Calculated properties

According to HSE06 ΔSCF on r2SCAN+rVV10 geometries, an N atom (in C12H30HfN3; bonded to 2 C and Hf, and to Hf of the surface; one of 2 alike) of the adsorbed product of the step O-H* + Hf(NEt2)4 → O-Hf(NEt2)3* + HNEt2 on hydroxylated monoclinic HfO2(-111) surface (2.3 terminal OH/nm², 2.3 bridging OH/nm²) (coverage 0.76 per nm²) (remark: not checked against measurements; the product may have lower forms) has a N 1s XPS chemical shift relative to N bonded to 2 C and Hf in gaseous TDEAH, Hf(NEt2)4 of 0.36 eV.

At the HSE06 ΔSCF on r2SCAN geometries level, N on O's site next to N on O's site in α-quartz GeO2 (space group P3121) (charge 0, atom: N with 1 N at 1.50 Å and 2 Ge at 1.85 to 1.86 Å, part of the defect) (remark: such values missed their lab check) shows a N 1s core-level binding energy shift relative to substitutional N on the O site in charge state -1 of 3.70 eV.

According to HSE06 ΔSCF, an N atom (bonded to 2 Al at 1.90 to 1.96 Å and 2 Ga at 1.92 to 1.95 Å; 2.3 Å from the defect's centre; 5.9 Å into the Al0.25Ga0.75N from the interface at the N face (000-1) of Al0.25Ga0.75N) at interstitial H (charge -1; 4.6 Å into the Al0.25Ga0.75N from the interface at the N face (000-1) of Al0.25Ga0.75N) in a stack of Al0.25Ga0.75N/Si3N4 heterostructure formed on the polar surfaces of Al0.25Ga0.75N (remark: atoms' shifts narrowly missed their lab check; one small model of the interface) has a XPS binding-energy shift of N 1s from the same atom's defect-free value of -0.57 eV.

At the HSE06 ΔSCF on r2SCAN geometries level, a nitrogen–tellurium defect pair (N(P)–Te(P)) in 3C-GaP (charge +1, atom: N with 4 Ga at 2.01 to 2.07 Å, part of the defect) (remark: such values missed their lab check; one k-point can split like atoms by about 0.3 eV) shows a N 1s core-level binding energy shift relative to substitutional N on the P site in charge state 0 of 0.34 eV.

At the HSE06 ΔSCF on r2SCAN+rVV10 geometries level, an N atom (in a molecule with no bond to the surface; bonded to 2 H and C; accepting an H bond from O) of intact adsorbed BuNH2 on trimethylsilylated α-cristobalite SiO2(101) (2.4 OSiMe3/nm², 2.4 OH/nm²) (coverage 0.61 per nm²) (remark: not checked against measurements; one of several forms of this termination) shows a core-level N 1s binding-energy shift (relative to N bonded to 2 H and C in gaseous BuNH2) of -0.65 eV.

At the RPBE ΔSCF on r2SCAN+rVV10 geometries level, an N atom (in C2H6N; bonded to 2 C, and to 2 Ni of the surface) of the adsorbed product of the step Ti(NMe2)4 → Ti(NMe2)3* + NMe2* on pristine Ni(111) (coverage 1.20 per nm²) (remark: not checked against measurements; the product may have lower forms) shows a N 1s binding energy shift with respect to N bound to 2 C and one Ti in gas-phase TDMAT (work function of the adsorbate-free surface added) of 0.30 eV.

According to PBEsol ΔSCF on r2SCAN+rVV10 geometries, an N atom (in H7N3Ta; bonded to 3 H and Ta) of the adsorbed product of the step N-H* + N-Ta(NH2)4* → (N)2Ta(NH2)3* + NH3 (earlier: TaCl5 binds at N-H and loses Cl as HCl, then NH3 replaces the grafted group's Cl with NH2, releasing HCl (four times)) on NH2/H-terminated AlN(10-10) (one NH2 on each top-layer Al, one H on each top-layer N) (coverage 1.08 per nm²) (remark: not checked against measurements; one NH2 had gained or lost an atom beforehand, which the equation doesn't show; the product may have lower forms) has an E_B(N 1s) − E_B(N 1s of N bonded to 3 H in gas-phase NH3) of -0.23 eV.

At the PBEsol ΔSCF on r2SCAN+rVV10 geometries level, an N atom (in C8H24N4Ta; bonded to 2 C and Ta; N-C 1.45 to 1.46 Å, N-Ta 2.04 Å) of the adsorbed product of the step Ta(NMe2)5 → Ta(NMe2)4* + NMe2* on unpassivated germanium (100) in the p(2×2) tilted-dimer structure (coverage 0.78 per nm²) (remark: not checked against measurements; the product may have lower forms) shows a N 1s BE shift, ref. N bonded to 2 C and Ta in gaseous Ta(NMe2)5, averaged over 5 such atoms of 0.32 eV.